[HSE06 hybrid DFT] AgIn2PSe2 (space group I-4m2), +0.5% biaxial strain in the (001) plane: ε_zz (z normal to the (001) plane) = -0.623 %
[r2SCAN meta-GGA] Fe2BaC2 (space group #139), +1.5% biaxial strain parallel to (001): ε_zz (z normal to the (001) plane) = -1.023 %
[r2SCAN meta-GGA] MoPd4 (space group I4/m), +1% biaxial strain in the (001) plane: ε_zz (z normal to the (001) plane) = -1.249 %
[HSE06 hybrid DFT] HfZr2TiO8 (space group I-42m), -1% biaxial strain in the (001) plane: ε_zz (z normal to the (001) plane) = 0.618 %
[rVV10] SnGeO2 (space group P4mm), -1.5% biaxial strain in the (001) plane: ε_zz (z normal to the (001) plane) = 1.149 %
[r2SCAN meta-GGA] AlAgMg2Se4 (space group #121), +0.8% biaxial strain parallel to (001): ε_zz (z normal to the (001) plane) = -1.197 %
[r2SCAN meta-GGA] CdPtW (space group #129), -1.5% biaxial strain parallel to (001): ε_zz (z normal to the (001) plane) = 1.307 %
[r2SCAN meta-GGA] PbAgSeF (space group #129), -0.5% biaxial strain parallel to (001): ε_zz (z normal to the (001) plane) = 0.667 %